Computed values

With HSE06 on r2SCAN+rVV10 geometries, we obtain for an isolated slab with 6 metal-atom layers built from bulk ferroelectric Pca21 Hf0.5Zr0.5O2 in the (011) orientation (polar c axis, layer-by-layer Hf/Zr ordering, coverage of 3 H2O on each face with 1 H⁺ relocated from the positive to the negative face, both per 37 Å²) (remark: this method missed its lab check; some molecules are loosely bound and turn easily; sensitive to the arrangement of H; the k-mesh can miss a band edge) a bulk-referenced ionization potential of the positively polarized surface of 7.23 eV and an ionization energy from the bulk VBM at the negative polar surface of 7.45 eV.
With ωB97M-V//ωB97X-D3(BJ), we obtain for gaseous SiPh(OMe)2 (name: dimethoxo(phenyl)silicon) (remark: not checked against measurements) a vertical ionization energy of 7.00 eV, a first adiabatic ionization energy of 5.55 eV, a vertical EA of 0.75 eV, an EA_ad of 1.57 eV and an anion VDE of 2.27 eV.